mBEEF gives Cu5Sn (R32, #155) (remark: doubtful: it includes the strain energy of another functional's geometry) a formation energy of 0.00 eV/atom.
HSE06 gives CuAlTe2 (I-42d) (at 1.5 GPa) a calculated band gap of 2.21 eV. In the lab, CuAlTe2 (I-42d) at ambient pressure shows a band gap of 2.06 eV.
PBEsol predicts that ordered GaP0.8Sb0.2 (R3m, #160) (external pressure of 6 GPa) (remark: without LO-TO splitting) has a highest zone-center phonon of 399 cm-1.
r2SCAN gives Nb2Ni3RhAl6 (I4mm, #107) a volume of 13.6 Å³/atom.
PBEsol+DMFT gives Ni5Pb (Cmmm, #65) a largest lasting moment of a d shell in the paramagnet of 0.236 μB, a largest instantaneous moment of a d shell of 1.018 μB and a mass enhancement of the quasiparticles of 1.969.
Stillinger-Weber (force field) predicts that Hg4SSe3 (P-4m2) has a bulk modulus of 55 GPa.
PBEsol predicts that SrAu2In (R-3m, #166) has a bulk modulus of 52 GPa.
WC gives RbKNaTiOF5 (Imm2, #44) a calculated band gap of 4.15 eV.
MACE-MPA-0 (machine-learned potential) gives CsCuS (Cmcm, #63) a lowest optical phonon at the zone centre (negative if imaginary) of 48.50 cm⁻¹.
r2SCAN+SOC gives Zr6Al2GaC3 (C2/m, #12) ((001)-plane biaxial strain: -2%) a calculated band gap of 0.00 eV.
r2SCAN gives NaLi2AcP2 (P-3m1, #164) an electron effective mass of 0.49 m_e.
r2SCAN predicts that Sc3Pd2Cu (P4/mmm, #123) has a resistivity from phonons at 300 K (in the basal plane) of 13.78 μΩ cm, a resistivity from phonons at 300 K (along c) of 21.23 μΩ cm, an electron-phonon coupling constant λ of 0.412 and an electrons' mean free path at 300 K of 6.524 nm.
r2SCANh gives LiZnPO4 (I-4) a calculated band gap of 5.90 eV.
DD-RSH-CAM predicts that Rb2CdO2 (I4/mmm, #139) has a calculated smallest direct gap of 4.715 eV.
PET-MAD-S 1.6 (machine-learned potential) gives Fr2AgGaF6 (Fm-3m, #225) ((111)-plane biaxial strain: -1.5%) a volume of 17.9 Å³/atom.
MACE-MPA-0 (machine-learned potential) gives ordered Mg0.8Hg0.2Te (R3m, #160) an elastic constant C44 of 10.40 GPa, a Poisson's ratio (Hill average) of 0.336, a longitudinal speed of sound in a polycrystal of 3.336 km/s, a transverse speed of sound in a polycrystal of 1.658 km/s and an elastic Debye temperature of 169.4 K.